Simulation summary

Formula	Space group	Method	Result
GaLaSn	Cc	r2SCAN	magnitude of the Ga quadrupole coupling constant 5.37 MHz; max. NQR freq. (Ga) 2.92 MHz; Sn-site Vzz -10.3 ×10²¹ V/m²; EFG asymmetry (Sn) 0.36
B₂Co₂La	I4/mmm	r2SCAN	magnitude of the Co quadrupole coupling constant 18.0 MHz; max. NQR freq. (Co) 3.86 MHz; B-site Vzz 0.88 ×10²¹ V/m²; EFG asymmetry (B) 0.00; magnitude of the B quadrupole coupling constant 0.861 MHz; max. NQR freq. (B) 0.430 MHz
KNbO₆W	Ima2	r2SCAN	magnitude of the Nb quadrupole coupling constant 36.7 MHz; max. NQR freq. (Nb) 5.83 MHz; W-site Vzz 32.7 ×10²¹ V/m²; EFG asymmetry (W) 0.02
InMoO₆Sb	P4₂nm	r2SCAN	magnitude of the Mo quadrupole coupling constant 7.63 MHz; max. NQR freq. (Mo) 2.18 MHz; Sb-site Vzz 5.62 ×10²¹ V/m²; EFG asymmetry (Sb) 0.13; magnitude of the Sb quadrupole coupling constant 73.8 MHz; max. NQR freq. (Sb) 22.1 MHz
Mn₂Pt₈Ti	C2/m	r2SCAN	magnitude of the Mn quadrupole coupling constant 11.2 MHz; max. NQR freq. (Mn) 3.06 MHz
HPSrTc	P4/nmm	r2SCAN	magnitude of the Tc quadrupole coupling constant 24.0 MHz; max. NQR freq. (Tc) 4.00 MHz; P-site Vzz -2.15 ×10²¹ V/m²; EFG asymmetry (P) 0.00; H-site Vzz 0.01 ×10²¹ V/m²
AlBiO₃	Pnma	r2SCAN	magnitude of the Al quadrupole coupling constant 0.260 MHz; max. NQR freq. (Al) 0.070 MHz
TaVO5	P4/n	r2SCAN	magnitude of the V quadrupole coupling constant 3.50 MHz; max. NQR freq. (V) 0.750 MHz
TlPdTeO6	P-31c	r2SCAN	magnitude of the O quadrupole coupling constant 8.84 MHz; max. NQR freq. (O) 2.63 MHz
GaMg₁₄Sb	Amm2	r2SCAN	magnitude of the Sb quadrupole coupling constant 54.8 MHz; max. NQR freq. (Sb) 15.7 MHz
Ba2Sr3Ca2	C2/m	r2SCAN	magnitude of the Ca quadrupole coupling constant 0.179 MHz; max. NQR freq. (Ca) 0.038 MHz
L10 MnGa	P4/mmm	r2SCAN	magnitude of the Ga quadrupole coupling constant 16.5 MHz; max. NQR freq. (Ga) 8.26 MHz
Br₈CsK₂Os	P2/m	r²SCAN+rVV10	magnitude of the K quadrupole coupling constant 1.73 MHz; max. NQR freq. (K) 0.881 MHz
Al₃Ca₃IrSi₂	P6̄2m	r2SCAN	magnitude of the Al quadrupole coupling constant 6.49 MHz; max. NQR freq. (Al) 1.84 MHz; Si-site Vzz -4.73 ×10²¹ V/m²; EFG asymmetry (Si) 0.00
Nb₂S₄V	C2/m	r2SCAN	magnitude of the V quadrupole coupling constant 1.33 MHz; max. NQR freq. (V) 0.272 MHz
Ti2CuIn	I4/mmm	r2SCAN	magnitude of the In quadrupole coupling constant 15.5 MHz; max. NQR freq. (In) 2.58 MHz